First-principles data

Formula; Symmetry; System; Method; Remark; Result
solid La(C13H23)3 (C13H23 has SMILES C=C(C=C([CH2-])C(C)(C)C)C(C)(C)C); -; molecular crystal in the P-1 structure, primitive cell of 2 formula units; PBE0-D4//rev-vdW-DF2; the same calculation in rev-vdW-DF2 missed its lab check on differences between like compounds; "static sublimation energy (no vibrations) 136.0 kJ/mol; sublimation enthalpy at 298 K (estimated as the static energy minus 2RT) 131.0 kJ/mol; D4 dispersion part of the static sublimation energy 167.6 kJ/mol"
organosilicate glass (SiCOH) with 25% of the bridging O atoms replaced by CH2 (Si32C16O48H32 supercell); -; one NO molecule, guest stationary in the most stable position of one cell, its centre 2.3 Å from the nearest atom of the empty glass, nearest guest–host pair N–H at 2.57 Å; r2SCAN+rVV10; "the glass is a bond-switching model; the search can miss sites where the gas takes an electron or reacts"; "Bader charge of the molecule -0.01 e; share of the free molecule's spin that stays on it 0.97; bond length in the molecule 1.164 Å; largest displacement of an atom of the glass 0.27 Å; strain energy of the glass 0.02 eV"
Σ13 (510)[001] symmetric tilt grain boundary in CsCl-type RhAl; -; -; LAK + Landauer transport; the same calculation in r2SCAN missed its lab check on pure metals' clean boundaries; "specific resistance 3.19 fΩ m²; mean electron reflection probability 58.7 %; Landauer conductance per area 0.1843 ×10¹⁵ S/m²"
tetragonal polymorph of HfO2 (P42/nmc) with cerium replacing 6.25% of the host cations; -; polar-phase (001) in-plane lattice, ε_∥ = 0%, this phase in its lowest-energy epitaxial orientation, single quasirandom Hf30Ce2O64 supercell; r2SCAN+rVV10; "this method missed its lab check; functionals disagree widely"; "mean static permittivity (at fixed strain) 86.3; static permittivity normal to the film (at fixed strain, with its fourfold axis in the film's plane) 121.8; lowest principal static permittivity (at fixed strain) 18.1; middle principal static permittivity (at fixed strain) 113.6; highest principal static permittivity (at fixed strain) 127.2"
clean (110) surface of GaAs; -; reaction HfCl4 → HfCl3* + Cl* (dissociative adsorption), 1.35 nm² surface cell; r2SCAN+rVV10; -; "length of the new Hf-As bond in the product 2.59 Å; length of the new Cl-Ga bond in the product 2.19 Å"
isolated neutral P–Pt diatomic system; -; lowest unrestricted SCF solution located; scalar-relativistic r2SCAN; -; "net number of unpaired spins (0.25 Å apart) 1; net number of unpaired spins (0.3 Å apart) 1; net number of unpaired spins (0.35 Å apart) 1; net number of unpaired spins (0.4 Å apart) 1; net number of unpaired spins (0.45 Å apart) 1; net number of unpaired spins (0.5 Å apart) 1"
a-Si3N4 with 4.3 NH2/nm² and 4.3 NH/nm²; -; "reaction [C2H4S2]H* + MoO2Cl2 → [C2H4S2]MoO2Cl* + HCl at a full inhibitor layer of 1,2-ethanedithiol (bound by ethanedithiol + NH2* → C2H5S2* + NH3; 3.4 per nm²), less one molecule per cell,, in-plane cell area 1.16 nm², pressure of the gas 10 Pa"; transition-state theory on rev-vdW-DF2//r2SCAN+rVV10; "not checked against measurements; its edge-sharing tetrahedra may be unusually reactive; one patch of a glass that a learned potential made; the reference layer relaxed to a lower form; the slab has a lower form; with estimated vibrations"; "log10 of the net rate per site in s⁻¹, ignoring competing reactions (250 °C) -2.7; log10 of the net rate per site in s⁻¹, ignoring competing reactions (400 °C) -2.2; log10 of the net rate per site in s⁻¹, ignoring competing reactions (550 °C) -1.9"
gaseous Ru(acac)(cod); -; name: (acetylacetonato)(1,5-cyclooctadiene)ruthenium; ωB97M-V without VV10//ωB97X-D3(BJ); not checked against measurements; mean static electronic polarizability 29.2 Å³
LaF3(0001); -; top La atom (originally bonded to 9 F) carrying 3 H (the surface has 3 F fewer), 1.33 nm² cell; r2SCAN+rVV10; -; "Bader charge of the La atom 2.21 e; total Bader charge of the ligands -1.84 e; outward displacement of the La atom -0.07 Å; length of the La atom's shortest bond to the surface 2.40 Å; number of the La atom's remaining bonds to the surface 6"
amorphous Al2O3 with 7.2 OH per nm²; -; "reaction O-H* + MoO2Cl2 → O-MoO2Cl* + HCl at a full inhibitor layer of trichloro(propyl)silane (bound by Si(nPr)Cl3 + H* → SiC3H7Cl2* + HCl; 2.7 per nm²), 1.11 nm² cell, gas at 10 Pa"; transition-state theory on rev-vdW-DF2//r2SCAN+rVV10; "not checked against measurements; from a constrained structure, not a true saddle; one patch of a glass that a learned potential made; the separated products may be too high; the slab has a lower form; with estimated vibrations"; "log10 of the net rate per site in s⁻¹, ignoring competing reactions (250 °C) -6.3; log10 of the net rate per site in s⁻¹, ignoring competing reactions (400 °C) -5.2; log10 of the net rate per site in s⁻¹, ignoring competing reactions (550 °C) -4.4"
non-crystalline In–Ga–Zn oxide with [In]:[Ga]:[Zn] = 1:3:2; -; O atom (of those within 4 Å) whose 1s level changes most at an O vacancy (charge +2); r2SCAN ΔSCF; "not checked against measurements; a learned potential made the glass; without the cell's charged background, about 0.2 eV higher per unit of positive charge; some sites include a lasting rearrangement of the glass"; core-level O 1s binding-energy shift (relative to its element's mean in the defect-free film, mean over the 3 sites where it's bonded to 1 In, 2 Ga and 1 Zn) 0.78 eV
InGaZnO4; P2/m; P on O's site, Ga and Zn ordered in rows, charge 0, spin 1/2, on the O site with 2 Ga and 2 Zn at a mean 2.03 Å, about Cs symmetry, nucleus: Ga with 3 O at 1.84 to 1.90 Å and 1 P at 2.21 Å, 2.21 Å from the atom with the most spin, mean of 2 alike; HSE06; this charge is never the stable one; "quadrupole coupling eQVzz/h of ⁶⁹Ga 21.8 MHz; field-gradient asymmetry η 0.43; net spin on the atom (in its Voronoi cell) 0.000 electrons; net s spin on the atom (in its PAW sphere) -0.004 electrons; net p spin on the atom (in its PAW sphere) -0.005 electrons; net d spin on the atom (in its PAW sphere) 0.002 electrons"
amorphous In-Ga-Zn oxide (In:Ga:Zn = 1:2:1); -; "Ga atom (with a share of the trapped electrons; neighbours O at 1.90, 1.90 and 1.91 Å; nearest metal In at 2.68 Å; 1.75 Å from the defect) at an O vacancy holding one H (charge -1; as H on metal; the missing O was bonded to 1 In and 2 Ga; nearest metals In at 1.6 Å, Ga at 1.7 Å, Ga at 2.0 Å, Zn at 3.4 Å and In at 3.8 Å)"; r2SCAN; "such values missed their lab check; a learned potential made the glass; metals trap two of the electrons, and in HSE06 such forms are almost never as stable as charge +1; the sign means little, as η is near 1"; "quadrupole coupling C_Q of ⁷¹Ga 9.2 MHz; field-gradient asymmetry η 0.77"
hydroxylated α-cristobalite SiO2(101) (single silanols, 4.9 OH/nm²); -; "C atom (in C9H23HfN3; bonded to 3 H and N; C-N 1.46 Å) of the adsorbed product of the step O-Hf(NEtMe)3* + H → O-Hf(NEtMe)2(NMeCHMe)* + H2 (earlier: Hf(NEtMe)4 binds at O-H and loses NEtMe as HNEtMe), adsorbed at an areal density of 0.61/nm²"; r2SCAN+rVV10; the product may have lower forms; "bond length C-H 1.10 Å; height above the adsorbate-free surface's top heavy atom 3.3 Å"
amorphous Ga2O3; -; "Ga atom (bonded to 5 O; 3.26 Å from the defect) at interstitial H (charge +1; as a hydroxyl; nearest metals Ga at 2.3 Å, Ga at 2.4 Å, Ga at 2.4 Å, Ga at 2.8 Å and Ga at 3.0 Å)"; r2SCAN; "not checked against measurements; a learned potential made the glass; without the cell's charged background, about 0.2 eV higher per unit of positive charge; with the core hole its sign may differ"; "initial-state Ga 1s binding-energy shift (relative to its element's mean in the defect-free film) 0.25 eV; initial-state Ga 1s binding-energy shift (relative to the same atom without the defect) 0.17 eV"
otherwise H-passivated 4H-SiC(000-1); -; "reaction SiHCl(g) → SiHCl* (addition to dangling bonds; the Si atom bridges the two sites) at two neighbouring top atoms (bare C and bare C), 0.98 nm² surface cell"; transition-state theory on r2SCAN+rVV10; "this method missed its lab check on barriers; a spin crossing wasn't calculated; the saddle may be that of another motion"; "log10 of the rate constant of crossing the barrier in s⁻¹ (from the adsorbed state, 1100 °C) 12.0; log10 of the rate constant of crossing the barrier in s⁻¹ (from the adsorbed state, 1350 °C) 12.0; log10 of the rate constant of crossing the barrier in s⁻¹ (from the adsorbed state, 1600 °C) 12.0"